Computed values

| formula | space group | system | method | remark | substitution energy [eV] |
|---|---|---|---|---|---|
| HfTi5N5 | C2/m | Nb substituting for Hf, 1 in 4 | vdW-DF-C09 | doubtful: it includes the strain energy of another functional's geometry | 1.2 |
| rhombohedral Bi2YLa | R-3m | silicon at the bismuth position (SiBi), 1 of 14 replaced | DFT-LDA | doubtful: it includes the strain energy of another functional's geometry | 1.4 |
| monoclinic CuNaKAs | P21/m | cadmium at the copper position (CdCu), 1 of 8 replaced | PET-OMat-S+D3(BJ) (machine-learned potential) | - | 0.4 |
| Ga3AlAsSb3 | P1 | Te substituting for Sb (site 2 of 3), 1 in 12 | rMS-RPBEl | doubtful: it includes the strain energy of another functional's geometry | 0.2 |
| triclinic Al3NiY3 | P-1 | gold at the nickel position (AuNi), 1 of 4 replaced | DFT-LDA | doubtful: it includes the strain energy of another functional's geometry | -0.5 |
| monoclinic GeGa4Se7 | Pc | antimony at the selenium position (SbSe) (site 2 of 7), 1 of 28 replaced | DFT (PBEsol) | - | 1.9 |
| orthorhombic Sc3S4 | Cmmm | bismuth at the scandium position (BiSc) (site 2 of 2), 1 of 12 replaced | DFT-LDA | doubtful: it includes the strain energy of another functional's geometry | 5.6 |
| rhombohedral Al3Au8 | R-3c | lead at the aluminum position (PbAl) (site 3 of 3), 1 of 12 replaced | optPBE-vdW | doubtful: it includes the strain energy of another functional's geometry | 1.5 |
| Si2N2O | Cmc21 | H substituting for O, 1 in 12 | HSE06 hybrid DFT | - | 6.9 |
| tetragonal Au6Mg | P4/mmm | lithium at the gold position (LiAu) (8-fold site), 1 of 24 replaced | SCAN+rVV10 | doubtful: it includes the strain energy of another functional's geometry | -1.0 |
| hexagonal Al5InSr4Ba | P-6m2 | gallium at the aluminum position (GaAl) (3-fold site), 1 of 20 replaced | DFT (PBEsol) | - | -0.5 |
| monoclinic NbTa4Hf3C8 | P2/m | boron at the carbon position (BC) (next to 3 Hf, 1 Nb and 2 Ta), 1 of 16 replaced | HSE06 hybrid DFT | doubtful: it includes the strain energy of another functional's geometry | 0.5 |
| monoclinic GaLa | C2/c | silicon at the gallium position (SiGa), 1 of 14 replaced | HSE06 hybrid DFT | doubtful: it includes the strain energy of another functional's geometry | -0.4 |
| tetragonal InSrBa2 | P4mm | cesium at the barium position (CsBa) (12-fold site), 1 of 16 replaced | DFT (PBEsol) | - | 0.5 |
| orthorhombic B5P2As2Sb | Imm2 | mercury at the boron position (HgB) (next to 2 As and 2 Sb), 1 of 25 replaced | HSE06 hybrid DFT | doubtful: it includes the strain energy of another functional's geometry | 3.8 |
| trigonal Al4GaScN6 | P3m1 | oxygen at the nitrogen position (ON) (site 2 of 6), 1 of 24 replaced | MACE-MPA-0 (machine-learned potential) | - | -2.1 |
| Co4Pd3Ni3 | Cm | Fe substituting for Ni (next to 5 Co, 4 Ni and 3 Pd), 1 in 9 | r²SCAN+rVV10 | doubtful: it includes the strain energy of another functional's geometry | -0.4 |
| orthorhombic SnNiRhLaSb | Cmme | indium at the antimony position (InSb), 1 of 6 replaced | r2SCAN meta-GGA | - | 1.0 |
| monoclinic Au6ZrMg | C2/m | tantalum at the zirconium position (TaZr), 1 of 4 replaced | optPBE-vdW | - | 2.0 |
| TiNb2Sb | P42/mmc | In substituting for Sb, 1 in 8 | r²SCAN+rVV10 | - | 1.2 |
| TiGeO4 | Pmc21 | Cl substituting for O (next to 2 Ge and 1 Ti), 1 in 16 | DFT-LDA | doubtful: it includes the strain energy of another functional's geometry | 3.6 |
| TaPd7 | C2/m | Li substituting for Pd (next to 8 Pd and 4 Ta), 1 in 28 | HSE06 hybrid DFT | doubtful | 0.3 |
| monoclinic In5N2PAs2 | Cm | tin at the arsenic position (SnAs), 1 of 6 replaced | HSE06 hybrid DFT | - | 1.8 |
| cubic Mg2C | Fm-3m | selenium at the carbon position (SeC), 1 of 16 replaced | r²SCAN+rVV10 | - | 0.0 |